Q: What does HISS give for Sn2ZrS2Se4 (C2/m) (at a pressure of 0.5 GPa)?
A: The theoretical band gap is 1.2 eV.

Q: What does revPBE0 give for Ge2N2O (Cmc21)?
A: The theoretical band gap is 5.2 eV.

Task: estimate the HSE06 result for TiGeO4 (I-4m2) (biaxial ε∥ = -1%, (001) plane).
Answer: theoretical band gap 4.2 eV

Q: What does r2SCAN give for BaZnSn (P63/mmc)?
A: The theoretical band gap is 0.0 eV.

Q: What does HISS give for In4S3SeTe2 (R3m) (keeping the Sb4S3SeTe2 lattice)?
A: The theoretical band gap is 0.0 eV.

Task: estimate the HSEsol result for TiBa6O8 (Fm-3m).
Answer: theoretical band gap 3.3 eV

Q: What does LDA (VWN) give for CoP (I41md)?
A: The theoretical band gap is 0.0 eV.

Task: estimate the HSE06 result for Sr2YAlAg2Se6 (Cm).
Answer: theoretical band gap 1.4 eV

Q: What does vdW-DF-cx give for Sn2TiSiO6 (R3) (on the lattice of Sn2HfSiO6)?
A: The theoretical band gap is 1.4 eV.

Task: estimate the HSEsol result for MnAlPb (Pnma).
Answer: theoretical band gap 0.0 eV

Q: What does LAK give for GaYH6 (R-3m) (biaxial ε∥ = -1%, (0001) plane)?
A: The theoretical band gap is 0.0 eV.

Q: What does PBEsol give for Au2TaMg (P4/mmm) (keeping the MgTaIr2 lattice)?
A: The theoretical band gap is 0.0 eV.